DFT results

formula & space group & case & method & result \\
\hline
MnCr2O8 & P-3 & at 600 K & r2SCAN+U+rVV10 & κ_L 2.8 W/(m K); monoisotopic lattice thermal conductivity 2.8 W/(m K); lattice thermal conductivity of a polycrystal with 100 nm grains 2.3 W/(m K); thermal diffusivity due to phonons 0.98 mm²/s; volumetric heat capacity at constant volume 2.86 MJ/(m³ K); C_v-weighted anharmonic phonon linewidth as % of frequency 4.7 \\
Hf2N2S & Immm, orthorhombic & at 600 K & r2SCAN & lattice thermal conductivity along the a axis 9.2 W/(m K); κ_ph ∥ b 8.9 W/(m K); κ_lat (c axis) 3.9 W/(m K) \\
InSiSe3 & P-31m, trigonal & at 600 K & r2SCAN+rVV10 & κ_L 1.7 W/(m K); monoisotopic lattice thermal conductivity 1.7 W/(m K); lattice thermal conductivity of a polycrystal with 100 nm grains 1.2 W/(m K); thermal diffusivity due to phonons 1.0 mm²/s; volumetric heat capacity at constant volume 1.62 MJ/(m³ K); C_v-weighted anharmonic phonon linewidth as % of frequency 3.9 \\
ordered GeTe0.875Se0.125 & R3m, rhombohedral & at 300 K & r2SCAN+rVV10 & lattice thermal conductivity along the a axis 2.8 W/(m K); κ_ph ∥ b 2.8 W/(m K); κ_lat (c axis) 1.7 W/(m K) \\